Computed values

[PBE] iridium oxide IrO2, slab cut parallel to the (100) plane, ~9 Å thick, outermost O replaced by S: work function φ = 5.36 eV
[PBEsol] ZrMoN2 [P-6m2], (11-20) surface, 7.3 Å film: work function φ = 3.84 eV
[optB88-vdW] AgAl [R-3m], (11-20) surface, 10.2 Å film: work function φ = 4.46 eV
[PBEsol] ordered Zr0.5Ti0.5Si2 [C2/m], (001) face, 7.2 Å thick: work function φ = 4.27 eV